| compound | case | method | remark | result |
|---|---|---|---|---|
| the reaction AlI* + H* → Al* + HI* on Al/Sc-terminated Al3Sc(111) | - | RPBE//rev-vdW-DF2 | this method puts whole depositions too far uphill | reaction energy E_rxn, non-interacting separate adsorbates 1.76 eV |
| polar orthorhombic (Pca21) ZrO2 with Al on 6.25% of the cation sites and compensating vacancies on 1.56% of the O sites | clamped to the polar phase's (111) plane at +2% biaxial strain, in its own lowest orientation, one quasi-random Zr30Al2O63 cell | DFT-LDA | not checked against measurements; the best-oriented polar phase is strongly distorted | pseudocubic lattice parameter, shortest axis 5.030 angstrom; length of the middle pseudocubic axis 5.036 angstrom; longest pseudocubic lattice parameter 5.236 angstrom |